First-principles data

surface reaction cyclo[CH(SiCl₂)CHCHCHCH]* → cyclo[CH(SiCl)CHCHCHCH]* + Cl* on a CsCl-type RuSi(110) surface terminated by both Ru and Si; r²SCAN+rVV10//rev-vdW-DF2 (remark: the same calculation in rev-vdW-DF2 missed its lab check); Ea from the adsorbed reactant: 0.72 eV